Computed values

cubic Ba3SnO(110)/orthorhombic Ca3GeO(121)
functional: r2SCAN+rVV10
remark: this method failed a lab check: work of separation
work of separation: 0.821 J/m²

2D heterostructure MoSeS/SnS
functional: r2SCAN+rVV10 with HSE06 band edges
electron barrier from the lower sheet into the upper: -1.20 eV

hexagonal Zr(0001)/monoclinic As2S3(010)
functional: r2SCAN+rVV10
shortest distance across: 2.46 Å
interface dipole: -0.593 eV

interface between Ni(111) and WO3(010)
functional: r2SCAN+rVV10 with HSE06 band edges
electron barrier: -0.0116 eV

interface between Ir(111) and PbWO4(001)
functional: r2SCAN+rVV10 with HSE06 band edges
electron barrier: 2.07 eV

Pnma LaLuO3(100) on P-4m2 AlGaAs2(112) [zincblende (110)]
functional: r2SCAN+rVV10 with HSE06 band edges
valence offset (film less substrate): -2.59 eV
conduction offset (film less substrate): 2.22 eV

tetragonal In(101)/orthorhombic PtSi(011)
functional: r2SCAN+rVV10
work of separation: 1.57 J/m²
shortest distance across: 2.64 Å
contact potential: -1.05 eV

cubic Cr(100)/monoclinic Ag2SiS3(001)
functional: r2SCAN+rVV10
remark: this method failed a lab check: work of separation
work of separation: 1.74 J/m²

Ta2B (I4/mcm)
functional: DFT-r2SCAN
formation energy: -0.59 eV per atom

I41/amd YSi2(001) on I-42m Cu2CdGeSe4(001)
functional: r2SCAN+rVV10 with HSE06 band edges
remark: this method failed a lab check: a barrier's change between two metals on one substrate
electron barrier: 0.0491 eV
hole barrier: 0.779 eV

cubic Pb(100)/monoclinic NbSb2(20-1)
functional: r2SCAN+rVV10
work of separation: 1.13 J/m²
shortest distance across: 3.12 Å
contact potential: -1.01 eV

TaRu (P4/mmm)
functional: DFT-r2SCAN
formation energy: -0.35 eV per atom